Calculated properties

Compound	Symmetry	Functional	Result
rhombohedral Ni₂FePdO₆	#146	r2SCAN+U	average on-site force constant of Ni 240 N/m; average on-site force constant of Fe 204 N/m; average on-site force constant of Pd 523 N/m; average on-site force constant of O 196 N/m
BaAgBi	P63/mmc	r2SCAN+rVV10	average on-site force constant of Ba 50 N/m; average on-site force constant of Ag 53 N/m; average on-site force constant of Bi 85 N/m